Calculated properties

With r2SCAN, we obtain for monoclinic SrCaFeN2 (C2/m) (ε_[100] = -2.25%, uniaxial) a volume of 17.5 Å³ per atom.

Calculations on CdSnO2 (I-42d) with r2SCAN yield a volume of 17.8 Å³ per atom.